- zirconium nitride (ZrN) (space group P6₃/mmc): GGA-PBEsol crystallographic density Dx 7.41 g/cm^3, energy relative to competing phases 15 meV atom⁻¹, DOS at the Fermi level 0.36 per eV per atom; vs experiment: ZrN (Fm-3m): density = 7.29 g/cm³